We ran one-shot HSE06 on r2SCAN+rVV10 orbitals and geometries on an M-phase (P21/c) Hf₀.₅Zr₀.₅O₂ (111) film with 3 layers of metal ions and vacuum on both sides (interleaved Hf and Zr atomic planes, adsorbate-free) (remark: not checked against measurements) and found that its surface energy per unit area (mean of both faces) is 1.28 J/m^2 and its energy measured from that of the bulk P21/c monoclinic structure is 651.5 meV per cation.
We ran r2SCAN+rVV10 on a free-standing (110) film of 6 cation layers cut from tetragonal (P42/nmc) HfO2 (indexed on a 3.6 × 3.6 × 5.2 Å cell, at +3% biaxial strain, bare, held to its symmetry) (remark: not checked against measurements; keeps its phase only while its symmetry is held) and found that its surface energy per unit area (mean of both faces, relative to the equally strained crystal) is 2.46 J/m^2, its E − E_bulk(monoclinic P21/c, unstrained) is 912.0 meV per cation, its ΔE above the lowest-energy configuration found for the same film is 249 meV per cation and its magnitude of the vacuum-level offset between the two faces is 0.00 eV.
We ran r2SCAN on r2SCAN+rVV10 geometries on a T-phase (P42/nmc) ZrO₂ (101) film with 5 layers of metal ions and vacuum on both sides (3.6 × 3.6 × 5.2 Å cell setting, -3% equibiaxial strain, adsorbate-free) (remark: not checked against measurements) and found that its surface energy per unit area (mean of both faces, relative to the equally strained crystal) is 1.18 J/m^2, its E − E_bulk(monoclinic P21/c, unstrained) is 401.0 meV per cation, its relative energy of the identically strained bulk counterpart (unstrained monoclinic P21/c bulk taken as zero) is 86.1 meV per cation and its magnitude of the vacuum-level offset between the two faces is 0.01 eV.